DFT results

orthorhombic ordered LaP₀.₇₅Sb₀.₂₅ [#47], germanium substitutional on phosphorus (GeP) (site 2 of 2), 1 out of 12 by r2SCAN meta-GGA => lattice constant a 4.364 Å, lattice constant b 6.224 Å, lattice constant c 8.800 Å, mean distance from the doped site to its 6 nearest neighbours 3.157 Å, change in volume per atom 0.494 %